{"compound": "alpha-quartz SiO2", "space_group": "P3221", "system": "C on Si's site next to interstitial K, in its lowest form at each charge", "method": "DD-r2SCAN", "remark": "depends on the cell's size; not checked against measurements", "rate of change with pressure of ET − EV for the (+1/0) level [meV/GPa]": 238, "pressure coefficient of EC − ε(+1/0) [meV/GPa]": -109}